Simulation summary

crystal; functional; VBO (SrN₆ − CuGaSe₂) [eV]; CBO (SrN₆ − CuGaSe₂) [eV]
Fddd SrN6(113) on I-42d CuGaSe2(101); r2SCAN+rVV10 with HSE06 band edges; -2.01; 1.54